Computed values

Formula & Case & Functional & Remark & Percent change in the distance between cation planes 1 and 2 with respect to the bulk (counting inward from each surface and averaging the two) [%] & Percent change in the distance between cation planes 2 and 3 with respect to the bulk (counting inward from each surface and averaging the two) [%] \\
\hline
a free-standing (101) film of 5 cation layers cut from tetragonal (P42/nmc) HfO2 & indexed on a 3.6 × 3.6 × 5.2 Å cell, with 2 × (O replaced by 2 F) on each face per 45 Å² cell & r2SCAN+rVV10 & not checked against measurements; it may have no barrier to the lower form; only metastable & 3.1 & 1.6 \\